Computed values

vdW-DF run on hexagonal Mo3ReS8 [P-6m2] finished: electronic density of states near the Fermi level (within about 0.4 eV) = 0.260 states/eV per atom
r2SCAN run on tetragonal GeSc2Se2Te2 [I-4m2], +2% biaxial strain in the (001) plane finished: harmonic average of the effective mass of holes over crystal directions = 0.268 m0, strain energy per atom = 8.608 meV per atom, average in-plane stress (tensile positive) = 2.560 GPa
PET-OMat-S (machine-learned potential) run on rhombohedral ZrRuSiN [R3m] (remark: doubtful: it relaxed to a cell whose proportions differ from the given one's by over 8%) finished: formation energy per atom = -0.47 eV atom⁻¹
PBE+D3(BJ) run on NbMoS4 [P-6m2], +4.5% biaxial strain in the (0001) plane finished: electronic density of states near the Fermi level (within about 0.2 eV) = 0.499 states/eV per atom, strain energy per atom = 55.08 meV per atom, average in-plane stress (tensile positive) = 9.950 GPa
r2SCAN+D4 run on rhombohedral MgI2 [R-3m] finished: second-order elastic constant C33 = 18.11 GPa, second-order elastic constant C44 = 4.42 GPa, VRH Poisson's ratio = 0.251
PBEsol run on Zr2SbN2 [I4/mmm], at 2 GPa finished: volume = 17.0 Å3/atom
r2SCAN run on HfTi2Nb3C5N [Cm], +6.75% shear strain between [001] and [010] finished: electronic density of states near the Fermi level (within about 0.4 eV) = 0.286 states/eV per atom, strain energy per atom = 34.87 meV per atom, shear component of the stress tensor = 15.19 GPa
LDA run on rhombohedral LaScO3 [R-3c], at 4 GPa finished: cell parameter a = 5.666 Å, lattice parameter c = 13.45 Å, density = 6.179 g/cm³, average nearest-neighbor distance ⟨dNN⟩ = 2.102 Å, minimum first-shell distance around La = 2.323 Å, largest La–ligand distance in the first coordination shell = 2.323 Å; vs expt.: LaScO3 (perovskite, Pnma) at ambient pressure: density 5.786 g/cm³ (from unit-cell volume)
PBE run on orthorhombic TiSn3O8 [Pmmm] finished: calculated lowest direct bandgap = 1.065 eV
PET-MAD-S 1.6 (machine-learned potential) run on rhombohedral SrMgS2 [R-3m] finished: volume = 22.3 Å3/atom
PBE run on orthorhombic LiNiVO4 [Cmcm], +1.8% shear strain between [010] and [100] finished: total magnetic moment per atom = 0.29 μB/atom
r2SCAN run on Ag5Cl4Br [I4/mmm] finished: formation energy per atom = -0.62 eV atom⁻¹
HSE06@PBE run on trigonal ordered Sn0.5Si0.5C [P-3m1] finished: calculated lowest direct bandgap = 1.712 eV
PBE run on cubic TiC, +3% biaxial strain in the (111) plane (remark: without LO-TO splitting) finished: highest Γ-point phonon frequency = 482 1/cm
PBE+D3(BJ) run on monoclinic AlB5P6 [Cm] finished: calculated E_gap = 1.09 eV
PBEsol run on tetragonal TaIrCoAl [P4mm] (remark: without LO-TO splitting) finished: highest Γ-point phonon frequency = 352 1/cm